Within HSE06+D3(BJ), C3H6N6O5 [P2_1/c, monoclinic] (under 6 GPa pressure) (remark: doubtful) is found to have a mean electron effective mass of 4.95 electron masses.